Crystal  Symmetry  System  Method  Remark  As–P distance to the 4 nearest P neighbors [Å]  Harmonic arsenic–phosphorus stretch constant for the 4 closest phosphorus atoms [eV/Å²]
zinc-blende InP  No. 216  As_In center, charge state q = 0  PBEsol  from a small supercell, whose images affect the defect strongly  2.52  3.2
zinc-blende GaP  -  As_Ga center, in the q = +2 charge state  PBEsol  -  2.37  5.7
zinc-blende AlP  -  As_Al center, charge state q = 0  HSE06  from a small supercell, whose images affect the defect strongly  2.49  4.1